{"compound": "Au/Pd(111) (single adatom, B step, triangular microfacet)", "method": "transition-state theory on r²SCAN+rVV10 with PBEsol's prefactor", "remark": "this method missed its lab check on barriers; the slab's magnetism may be an artefact; the prefactor is assumed, and may be tenfold off", "rate per path of descending the step by exchange (25 °C) [s⁻¹]": 1.2e+06, "rate per path of descending the step by exchange (100 °C) [s⁻¹]": 2e+07, "rate per path of descending the step by exchange (250 °C) [s⁻¹]": 4.7e+08, "rate per path of descending the step by exchange (400 °C) [s⁻¹]": 2.7e+09}
{"compound": "elementary step CH3CH(CH3)OH* → CH3CH(CH3)O* + H* on CH2CHCH2-covered Ir(111) with 2.9 preadsorbed CH2CHCH2 per nm²", "system": "in-plane cell area 1.03 nm²", "method": "optB88-vdW//rev-vdW-DF2", "remark": "the same calculation in rev-vdW-DF2 missed its lab check on clean surfaces' barriers; the layer rearranges into a higher form than its reference, and a lower one may exist", "activation barrier from the adsorbed reactant [eV]": 0.56}
{"compound": "bilayer of WSiGeN4 (N-Si-N-W-N-Ge-N from the bottom) on WSi2N4 sliding from AbBcBbA BcCaCcB to AbBcBbA CaAbAaC stacking", "system": "sites labeled bottom to top, uppercase for anions and lowercase for cations, strained to the same lattice parameter", "method": "LDA", "remark": "not checked against measurements; the LDA lacks long-range dispersion", "interlayer binding energy (in AbBcBbA BcCaCcB stacking) [meV/Å²]": 9.92}
{"compound": "clean monoclinic HfO2(001)", "system": "ordered monolayer of the carboxylic acid C12H25NO2 (R-COOH → RCOO* + H*, R = 11-aminoundecyl, H* on a surface anion), surface density 3.79 molecules per nm², 1 in each cell", "method": "BEEF-vdW on rev-vdW-DF2 geometries", "remark": "not checked against measurements; the surface may rebuild to a lower form; includes a rearrangement of the surface", "reaction energy per molecule (from the uncoated surface and the gas, negative if favourable) [eV]": -2.52}
{"compound": "the aqueous equilibrium [Ag(C2H7NO)(H2O)]⁺ + C2H7NO ⇌ [Ag(C2H7NO)2]⁺ + H2O", "system": "ligand, in any protonation state: ethanolamine", "method": "ωB97M-V/SMD//B3LYP-D4 with no outer waters", "remark": "this method missed its lab check; the method's mean absolute error on like measurements is 9.3 log units", "log10 of the binding constant at 25 °C": 5.4, "standard Gibbs energy of reaction at 25 °C [kJ/mol]": -31.1}
{"compound": "N on Si's site with added H near the interface of nitrided SiO2 on Si(001)", "system": "at a depth of 4.2 Å in the Si from interface 1", "method": "r2SCAN", "remark": "one site in one model; shallow levels aren't counted", "stable charge across the gap of Si [e]": 0.00}
{"compound": "the reaction SiH3N(CH3)2* → SiH2N(CH3)2* + H* on Si-terminated CoSi2(111) precovered with 4.0 (Cp) per nm²", "system": "1.49 nm² cell", "method": "RPBE//rev-vdW-DF2", "remark": "the layer has a lower arrangement that the search missed; the saddle has no imaginary mode on a rigid slab; the layer rearranges into a higher form than its reference, and a lower one may exist; the clean surface was searched harder than the layer; it binds differently on the clean surface; the clean surface's cell may differ in width; the clean surface's value is doubtful", "energy of the transition state less that on the clean surface, both relative to the gas [eV]": 1.69}
{"compound": "vitreous TiO2", "system": "reaction Ti-O + CH3OH → Ti-OCH3 + H-O of one molecule with one Ti-O bond, breaking one 1.84 Å bond, chosen for its low saddle-point energy, between an attacked Ti with 6 O ligands and a leaving O linking 2 Ti at an angle of 101°", "method": "r²SCAN+rVV10", "remark": "a learned potential made the glass; other bonds change too; includes a lasting rearrangement of the glass", "zero-point correction to the energy of the molecule beside the bond before it reacts (relative to the free gas and the empty glass) [eV]": 0.13, "zero-point correction to the transition-state energy (relative to the free gas and the empty glass) [eV]": 0.10, "zero-point correction to the reaction energy (from the free gas and the empty glass) [eV]": 0.09}
{"compound": "amorphous Ga-Zn oxide (Ga:Zn = 2:1)", "system": "O atom (neighbours Ga at 1.82 Å (which has 4 O), Ga at 1.94 Å (4 O), Zn at 2.02 Å (5 O); 3.71 Å from the defect) at interstitial H (charge -1; as H on metal; nearest metals Zn at 1.6 Å, Ga at 1.8 Å, Ga at 2.9 Å, Zn at 3.1 Å and Zn at 3.2 Å)", "method": "r²SCAN ΔSCF", "remark": "not checked against measurements; a learned potential made the glass; usually not the lowest form at this charge; without the cell's charged background, about 0.2 eV higher per unit of positive charge", "core-level O 1s binding-energy shift (relative to its element's mean in the defect-free film) [eV]": -0.62}
{"compound": "Ga replacing Si near the interface of Si3N4 on the polar Al0.25Ga0.75N surfaces", "system": "2.8 Å into the amorphous Si3N4 from interface 2, the N face, (000-1), of Al0.25Ga0.75N against Si3N4, at a site bonded to 4 N", "method": "TASK", "remark": "one site in one model; involves a charge at which the stack's own anions bond to each other; not converged with the cell's size; the same calculation in HSE06 missed its lab check", "effective correlation energy U (charge 0) [eV]": -0.32}
{"compound": "low quartz (SiO2)", "system": "Zr dopant on a Si site neighboring interstitial Cu, charge +2, spin 1/2, about C1 symmetry, nucleus: Zr with 4 O at 1.88 to 2.06 Å, part of the defect, 3.0 Å from the atom with the most spin", "method": "HSE06", "remark": "hardly checked against measurements for such a metal; the isotropic part is numerically unsure by about 3 MHz; the isotropic part lacks core polarization", "principal ⁹¹Zr hyperfine value (smallest in size) [MHz]": 3.43, "principal ⁹¹Zr hyperfine value (middle in size) [MHz]": 4.24, "principal ⁹¹Zr hyperfine value (largest in size) [MHz]": 4.91}
{"compound": "bimolecular gas-phase addition step HF + WOCl4 → W(OH)Cl4F", "method": "PBE0-D3(BJ)//ωB97X-D3(BJ)", "remark": "not checked against measurements", "activation enthalpy at 298 K (from separated reactants, singlet path) [kJ/mol]": 71.1}
{"compound": "cubic Si", "space_group": "Fd-3m, no. 227", "system": "Si-site Ru impurity at the 90-degree Shockley partial dislocation, Burgers vector 1/6⟨112⟩, line along ⟨110⟩, glide plane (111), core structure: glide set, with the single-period reconstruction, one defect per 15.4 Å of line", "method": "r2SCAN", "remark": "this method missed its lab check", "binding energy to the dislocation (positive if they attract, charge 0) [eV]": 0.61}
{"compound": "short-circuited Pt(001)/BaTiO3(001)/Pt(001) capacitor with a tetragonal P4mm film", "system": "BaO-terminated, 17 cation planes thick, fcc Pt electrodes lattice-matched to the film, sharp monodomain model, top interface's terminal cations fully replaced by La, P pointing down, away from the top interface", "method": "RPBE on r²SCAN+rVV10 geometries", "remark": "not checked against measurements", "out-of-plane electric field in the film (negative if it opposes the polarization) [MV/cm]": 0.4}
{"compound": "hexagonal La2O3", "space_group": "P-3m1", "system": "Ca migration by the vacancy mechanism, path: the lowest for long-range travel within one plane, on La's site, paired with a vacancy of La, charge -4", "method": "r2SCAN", "remark": "the pair may not be bound; not checked against measurements", "migration barrier [eV]": 1.74}
{"compound": "O vacancy near the interface of ZrO2 on SiO2 on Si(001)", "system": "a-ZrO2 region, 1.8 Å from interface 3 (second interface of SiO2 with ZrO2), 3-fold coordinated to Zr", "method": "HSE06", "remark": "one site in one model; one charge is only metastable; the glass itself may hold the carrier; this method missed its lab check", "transition level above valence band of Si (+1/0) [eV]": 1.29, "transition level below conduction band of Si (+1/0) [eV]": -0.17, "transition level above valence band of amorphous ZrO2 (+1/0) [eV]": 4.56, "transition level below conduction band of amorphous ZrO2 (+1/0) [eV]": 0.50, "transition level above valence band of amorphous SiO2 (+1/0) [eV]": 5.14, "transition level below conduction band of amorphous SiO2 (+1/0) [eV]": 2.33}